fcc La [Fm-3m], +1% biaxial strain in the (001) plane; DFT (PBEsol); density ρ 6.829 g/cm³; mean nearest-neighbor separation 3.619 Å; shortest center-to-vertex distance in the La coordination polyhedron 3.619 Å; first-shell La bond distance (max.) 3.648 Å; lattice strain perpendicular to the (001) planes -0.596 %; vs lab value: unstrained La (fcc, Fm-3m): density = 6.15 g/cm³ (293 K)